Calculated properties

| Formula | Method | Nearest Si neighbor distance at the minimum-energy binding site [Å] | Elevation above the unadsorbed surface's outermost atom at the energetically lowest site [Å] | Adatom local spin magnetic moment, magnitude, by Hirshfeld analysis at the energetically most favorable site [μ_B] |
|---|---|---|---|---|
| a single Ta adatom on bare Si(100), with buckled dimers (p(2×2)) | r²SCAN+rVV10 | 2.44 | 0.40 | 0.76 |